Calculated properties

crystal  symmetry  theory  remark  energy relative to the composition-weighted average of Cs$_2$Pt$_3$Se$_4$ and Cs$_2$Pd$_3$Se$_4$ in their Fmmm forms [meV/atom]
orthorhombic Cs$_2$PdPt$_2$Se$_4$  Fmmm  HSE06  doubtful: it includes the strain energy of another functional's geometry  -3.905